Simulation summary

Compound & Space group & System & Method & Remark & Bader charge of the C atom (defect charge +6) [e] & Bader charge of the C atom (defect charge +4) [e] & Bader charge of the C atom (defect charge +3) [e] & Bader charge of the C atom (defect charge +1) [e] & Bader charge of the C atom (defect charge -1) [e] & Bader charge of the C atom (defect charge -2) [e] \\
\hline
hafnium(IV) oxide & Pca2$_1$ & point defect C$_{O}$, on the 4a site with 4 Hf + 3 O neighbours at a mean 2.33 Å & DFT (r2SCAN) & this charge state isn't settled & 2.09 & 0.98 & 0.48 & -0.62 & -1.57 & -1.90 \\